Ca4Nb2O9 (P21/c), interstitial Ca / r2SCAN with HSE06 band edges (remark: further charges may be stable) / double donor level (+2/+1) below Ec: 0.70 eV